formula  space group  system  theory  remark  result
K2PdP2  Cmcm  n-type carriers  HSE06 + SOC  -  Seebeck coefficient S at T = 600 K and doping concentration 1e+18 cm⁻³ -781 μV/K; Seebeck coefficient S at T = 600 K and doping concentration 1e+19 cm⁻³ -583 μV/K; Seebeck coefficient S at T = 600 K and doping concentration 1e+20 cm⁻³ -385 μV/K; Seebeck coefficient S at T = 600 K and doping concentration 1e+21 cm⁻³ -191 μV/K
GeSe  R-3m  -  r2SCAN + SOC  The undoped crystal's own electrons and holes change the coefficient by 10 μV/K or more up to 10¹⁹ per cm³ at 300 K, up to 10²⁰ at 600 K and up to 10²⁰ at 900 K, and the second set's often at heavier doping and lower temperature too. Those values, of which some even have their sign reversed, hang on the gap, and on giving electrons and holes the same relaxation time. r2SCAN usually makes a gap too narrow. HSE06 gives these bands a gap of 0.19 eV  intrinsic Seebeck coefficient at 300 K -104 μV/K; intrinsic Seebeck coefficient at 600 K -89 μV/K; intrinsic Seebeck coefficient at 900 K -81 μV/K